At the DFT (PBE) level, CdZn₃SeSTe₂ [Cm] shows a volume of 27 Å³/atom.
At the GW (G0W0@PBE) level, Ga₂AlAs₃ [P3m1] (biaxially strained by +3% in the (0001) plane, cell otherwise fixed) shows a calculated band gap of 0.8 eV.
At the PET-OMat-S (machine-learned potential) level, Cd₃Be₃S₅Te [P3m1] shows a lowest optical phonon at the zone centre (negative if imaginary) of 16.80 cm⁻¹.
At the HSE06@PBE level, GaAl2Sb2As [Imm2] (+1.5% biaxial strain in the (001) plane) shows a calculated band gap of 1.1 eV.
At the DFT (PBEsol) level, AuAlMn3O8 [Cm] shows a mean distance from the Al site to its 6 nearest neighbours of 2.079 Å.
According to vdW-DF-cx, Hf₂TiN₃ [P-3m1] (biaxially strained by -4.5% in the (0001) plane, cell otherwise fixed) has a density of states within about 0.2 eV of the Fermi level of 0.290 states/eV per atom.
At the MACE-MPA-0 (machine-learned potential) level, PbZn4Se5 [Imm2] shows a bulk modulus of 46 GPa.
At the GLLB-SC level, RbInTi₂O₆ [I-42m] (pressurized to 4 GPa) shows a mean electron effective mass of 0.53 m_e.
According to DFT (PBE), Ga3Al3N4As2 [Cm] has a lattice constant a of 17.95 Å, a lattice constant b of 3.425 Å, a lattice constant c of 5.694 Å, a density of 4.706 g/cm³, a mean distance to the nearest neighbour of 2.049 Å and a β of the conventional cell of 90.40 °.
According to DFT (PBE), CsScPBr [R3m] has an elastic constant C33 of 63.20 GPa, an elastic constant C44 of 13.80 GPa, a Poisson's ratio (Hill average) of 0.283, a longitudinal speed of sound in a polycrystal of 3.639 km/s, a transverse speed of sound in a polycrystal of 2.003 km/s and an elastic Debye temperature of 213.2 K.
According to DFT (r2SCAN), ordered PbS₀.₅Se₀.₅ [P4/nmm] ((001) biaxial strain, ε = -1.5%) has a strain normal to the (001) plane of 0.327 %.
At the DFT (PBEsol) level, ordered Sn₀.₂₅Si₀.₇₅ [P-4m2] shows a lattice constant a of 4.024 Å, a lattice constant c of 5.737 Å, a density of 3.627 g/cm³ and a mean distance to the nearest neighbour of 2.432 Å.